Calculated properties

When the reaction GeH4(g) → GeH3* + H* (dissociative adsorption) at two neighbouring atoms of a step's edge (bare Si and bare Si) on otherwise H-terminated Si(001)-(2×1) with nonrebonded SB steps (slab model with a 4.73 nm² lateral cell) is calculated with r2SCAN+rVV10, the Ge-Si distance at the transition state (a bond that the reaction forms) is 3.36 Å, the H-Si distance at the transition state (a bond that the reaction forms) is 1.70 Å, the Ge-H distance at the transition state (a bond that the reaction breaks) is 1.73 Å and the lower bound on the transition state's imaginary frequency is 62 cm-1.